First-principles data

[HSE06 (relaxed in HSE06)] O_i in a-In-Ga-Zn-O (In:Ga:Zn = 3:1:1), at a site where it rests at charge 0 as a peroxide ion, with O bonded to Zn at 1.97 Å, Ga at 2.04 Å, and O bonded to In at 2.09 Å, In at 2.19 Å (remark: a learned potential made the glass; not checked against measurements, and a related check on crystals missed; the RPA puts such levels lower in energy; one site in one model; includes a lasting rearrangement of the glass): (0/2-) thermodynamic transition level below the conduction band edge = 0.51 eV
[optB88-vdW//rev-vdW-DF2] Co(CO)₄ on Si-terminated CoSi₂(111) with 8.1 Cl atoms per nm² preadsorbed, 1.12 nm² cell (remark: the same calculation in rev-vdW-DF2 missed its lab check on clean surfaces; the surface itself rearranges; it binds differently on the clean surface): change in adsorption energy relative to the clean surface (positive = weaker binding) = 1.32 eV
[r2SCAN ΔSCF on r2SCAN+rVV10 geometries] amorphous HfO₂ surface with OH at an areal density of 6.7 nm⁻², surface O atom (bonded to 2 H and Hf; donating 2 H bonds to O; 2.9 Å below the adsorbate-free surface's top heavy atom) beside reacted BuPO3H2 (split into C4H10O3P (on Hf) and H (on O)), coverage 0.42 per nm² (remark: its lab check passed, but had no case like this; one small patch, and a learned potential made the glass; other products may be lower): O 1s core-level binding energy (CLBE, from the surface's pre-adsorption vacuum level, aligned to one measured peak) = 536.91 eV, O 1s BE shift from the substrate signal = 2.56 eV, O 1s BE shift from the substrate line (initial-state part only) = 1.08 eV, O 1s final-state shift vs. the substrate line = 1.48 eV
[PBE0-D3(BJ) on r2SCAN+rVV10 geometries] SrTiO₃ (amorphous), reaction Sr-O + HF → Sr-F + H-O of one molecule with one Sr-O bond, at one 2.54 Å bond picked for a low product, with the attacked Sr bonded to 7 O, and the leaving O to 1 Ti and 3 Sr at angles of 100°, 104° and 146° to the bond (remark: a learned potential made the glass; the molecule falls apart with no barrier; the attacked bond doesn't fully break): calculated band gap Eg of the simulation cell (Γ point, product) = 5.64 eV
[r2SCAN] F-43m AlP with [Mg_Al] = 1.5×10²¹ cm⁻³ (6.25% of Al sites), periodic array of neutral dopants, at the undoped r2SCAN lattice, site symmetry -43m (remark: not checked against measurements): average bond length around Mg = 2.486 angstrom, Mg off-center displacement = 0.00 angstrom, average nearest-neighbor distance of the replaced atom in the undoped crystal = 2.372 angstrom
[r2SCAN] indium zinc oxide (amorphous, 1 In per 3 Zn), O atom (bonded to 2 In and 2 Zn; 2.76 Å from the defect) at an O vacancy holding two H (charge +2; as one H on metal and a hydroxyl; the missing O was bonded to 1 In and 3 Zn; nearest metals In at 1.9 Å, Zn at 2.2 Å, Zn at 2.2 Å, Zn at 2.3 Å and In at 3.3 Å) (remark: not checked against measurements; a learned potential made the glass; without the cell's charged background, about 0.2 eV higher per unit of positive charge; with the core hole its sign may differ): initial-state oxygen 1s core-electron binding energy minus its mean value in the film without defects = 0.51 eV, initial-state O 1s core-level shift (CLS) from the same atom's binding energy in the pristine structure = 0.34 eV
[HSE06] diamond cubic Si (Fd-3m), Al on Si's site next to Ga on Si's site, net spin 0 μB at charge 0 and 1 μB at charge -1: (0/-) thermodynamic transition level above the valence band edge = 0.49 eV, (0/-) thermodynamic transition level below the conduction band edge = 0.65 eV
[BEEF-vdW on rev-vdW-DF2 geometries] bare ZrN(100), ordered monolayer of the phosphonic acid C4H11O3P (R-PO(OH)2 → RPO3H* + ½ H2, R = butyl), 4.77 molecules per nm², 1 per cell (remark: not checked against measurements): per-molecule reaction energy ΔEr (from the uncoated surface and gaseous reactant, ΔEr < 0 favorable) = -3.74 eV, WF of the uncoated surface = 2.71 eV
[r2SCAN+rVV10] clean p(2×2)-reconstructed Ge(100) surface with asymmetric dimers, band of the C-H stretch of CH3 bonded to N (the higher in wavenumber of 2 such; 2 modes per cell) at the reacting site after the step SiMe3(NMe2) → SiMe3* + NMe2*, 1.3 nm² cell (remark: the product may have lower forms): mean bond distance of the stretching bonds = 1.098 angstrom, Cartesian interatomic force constant along the bond = 28.2 eV/Å²
[HSE06] α-quartz SiO₂ (#154), nearest-neighbor Zr_Si–Zr_Si pair, in its lowest form at each charge (remark: the pair may not be bound; not checked against measurements): change in defect formation energy at -1.5% volumetric strain under hydrostatic deformation, charge state 0 = 132 meV, change in defect formation energy at +1.5% volumetric strain under hydrostatic deformation, charge state 0 = -125 meV, E_form(ε_biax = -2%) − E_form(ε_biax = 0), (001) plane, q = 0 = 350 meV, E_form(ε_biax = +2%) − E_form(ε_biax = 0), (001) plane, q = 0 = -325 meV, strain-induced shift in formation energy for the lowest-energy defect orientation, uniaxial stress along [100], -1% strain, q = 0 = 54 meV, strain-induced shift in formation energy for the lowest-energy defect orientation, uniaxial stress along [100], +1% strain, q = 0 = -123 meV
[r2SCAN+rVV10] clean (111) surface of rhodium, band of the bend of CH bonded to two C and Rh (mixed with the C-C stretch of CH bonded to two C and Rh; the 4th highest in wavenumber of 6 such; 2 modes per cell) at the reacting site before the step C5H5* + H* → CpH (earlier: CpH dissociates at a bond to H), 1.0 nm² cell (remark: such values missed their lab check in r2SCAN+rVV10): harmonic frequency ω of the band's lowest-frequency mode = 938 1/cm, max. harmonic freq. in the band = 962 1/cm
[optB88-vdW//rev-vdW-DF2] CH₃NH(ads) → CH₃(ads) + NH(ads) on HfSi(210) (Si termination, cell axes b < c < a) (remark: not checked against measurements): reaction energy at infinite separation of the adsorbed species = -0.74 eV
[HSE06-D3(BJ)//r2SCAN+rVV10] fluorinated α-Al2O3(0001), with 15.3 F per nm², ligand transfer F* + AlCl(CH3)2 → CH3* + AlFCl(CH3), which hands CH3 to a top Al atom (originally bonded to 3 O and 3 F; already with 2 CH3 in place of as many F), 1.37 nm² cell (remark: not checked against measurements): reactant adsorption energy before reaction (negative means binding) = -0.58 eV
[r2SCAN+rVV10] HCOOH on C-type (bixbyite) Y₂O₃(111) after fluorination to 3.1 bridging F per square nanometre, coverage 0.52 per nm², intact (remark: not checked against measurements; at best metastable, as a reacted form is lower in r2SCAN+rVV10): adsorption energy, negative when adsorption is favourable = -1.40 eV
[HSE06 on r2SCAN geometries] indium gallium oxide (amorphous, 1 In per 5 Ga), Ga atom (bonded to 4 O at 1.84 to 1.90 Å) (the higher in coupling of 2 such), defect-free, quenched sample 5 (remark: such values missed their lab check; a learned potential made the glass): NQCC C_Q for Ga-71 = -10.6 MHz
[RPBE on r2SCAN geometries] Mo₃Si (#223), Sn in solid solution, rich limits set by the pure elements or spontaneous vacancies, ignoring other compounds (remark: not checked against measurements): Q_int (equilibrium, Mo-rich, from the most stable site) = 9.71 eV, Q_int (equilibrium, Si-rich, from the most stable site) = 8.48 eV